{"compound": "C3H3N7O3", "space_group": "P-1", "system": "+0.8% equibiaxial strain in (100)", "method": "rVV10", "energy relative to the unstrained cell [meV/atom]": 0.122, "mean in-plane stress, positive in tension [GPa]": 0.212}
{"compound": "PdSn3P4", "space_group": "Pc", "method": "HSE06", "remark": "doubtful: it includes the strain energy of another functional's geometry", "formation energy [eV/atom]": 0.0}
{"compound": "Fe2Sb3", "space_group": "R-3c", "system": "(0001) biaxial strain, ε∥ = +1.5%, ε⊥ = 0", "method": "HSE06", "remark": "doubtful", "energy relative to the unstrained cell [meV/atom]": 4.030, "mean in-plane stress, positive in tension [GPa]": 1.956}
{"compound": "HfMnCoPt", "space_group": "Pmmm", "method": "optB86b-vdW", "density of states within about 0.2 eV of the Fermi level [states/eV per atom]": 0.648, "mean Fermi velocity [10⁵ m/s]": 3.589, "spin polarisation near the Fermi level [%]": -63.65, "largest spin moment on one atom [μB]": 3.042}
{"compound": "Au2CuSb4", "space_group": "R-3m", "method": "r2SCAN+rVV10", "density of states within about 0.2 eV of the Fermi level [states/eV per atom]": 0.405}
{"compound": "YScN2", "space_group": "C2/m", "method": "SevenNet-l3i5+D3(BJ) (machine-learned potential)", "volume [Å³/atom]": 13}
{"compound": "ordered ZrMo1.5W0.5O8", "space_group": "P1", "system": "+0.5% equibiaxial strain in (001)", "method": "r2SCAN", "longest distance from W to its first shell of neighbours [Å]": 2.054, "strain normal to the (001) plane [%]": -0.355}
{"compound": "Ge2S3", "space_group": "R-3", "method": "HSE06", "calculated band gap [eV]": 0.8}
{"compound": "TiV3Mn4", "space_group": "Fmmm", "method": "PET-OMat-S (machine-learned potential)", "transverse speed of sound in a polycrystal [km/s]": 3.647, "elastic Debye temperature [K]": 527.2}
{"compound": "Sn3Si2GeN8", "space_group": "Cm", "system": "at 5 GPa", "method": "LDA", "electron effective mass [m_e]": 0.35}
{"compound": "La3BiSe2", "space_group": "P-3m1", "method": "BEEF-vdW", "density of states within about 0.2 eV of the Fermi level [states/eV per atom]": 0.623}
{"compound": "Nb2Cr3Fe", "space_group": "R-3m", "method": "PBEsol", "lattice constant a [Å]": 4.757, "lattice constant c [Å]": 12.12, "density [g/cm³]": 8.343, "mean distance to the nearest neighbour [Å]": 2.527}
{"compound": "Mg2Pb5S5Se2", "space_group": "Cm", "system": "-3% strain applied along the [010] axis", "method": "PBEsol", "calculated smallest direct gap [eV]": 0.601}
{"compound": "Ta5W3", "space_group": "Im-3m", "method": "PBEsol", "volume [Å³/atom]": 17}
{"compound": "FeSi5", "space_group": "I4/mcm", "system": "-3% equibiaxial strain in (001)", "method": "r2SCAN", "volume [Å³/atom]": 12}
{"compound": "HgMn3S2Te2", "space_group": "R3m", "method": "PBEsol", "magnetic moment [μB/atom]": 1.8}
{"compound": "Fe3SnS2", "space_group": "P63/mmc", "method": "HSE06", "density of states within about 0.4 eV of the Fermi level [states/eV per atom]": 0.256, "spin polarisation near the Fermi level [%]": -37.49, "largest spin moment on one atom [μB]": 3.204}
{"compound": "Lu3CuO6", "space_group": "P-1", "system": "+3% strain applied along the [010] axis", "method": "r2SCAN", "energy relative to the unstrained cell [meV/atom]": 9.610, "uniaxial stress, positive in tension [GPa]": 8.885}
{"compound": "ordered CdS0.75Te0.25", "space_group": "C2/c", "method": "PBEsol", "calculated band gap [eV]": 0.0}
{"compound": "PtPd", "space_group": "Pmmn", "method": "PBEsol", "density of states within about 0.2 eV of the Fermi level [states/eV per atom]": 1.925, "mean Fermi velocity [10⁵ m/s]": 2.725, "shear modulus (Hill average) [GPa]": 64.48, "Young's modulus (Hill average) [GPa]": 178.0, "Poisson's ratio (Hill average)": 0.380, "longitudinal speed of sound in a polycrystal [km/s]": 4.432}
{"compound": "La4Zn3", "space_group": "R-3", "method": "optB88-vdW", "volume [Å³/atom]": 27}
{"compound": "Al4ZrTi2O12", "space_group": "R-3", "method": "PBEsol", "electron effective mass [m_e]": 2.51}
{"compound": "ordered Mo0.75W0.25Te2", "space_group": "Imm2", "system": "-1.6% strain applied along the [100] axis", "method": "LDA", "energy relative to the unstrained cell [meV/atom]": 2.723, "uniaxial stress, positive in tension [GPa]": -2.267}
{"compound": "Cs2NaCrF6", "space_group": "Fm-3m", "method": "PBEsol", "magnetic moment [μB/atom]": 0.3}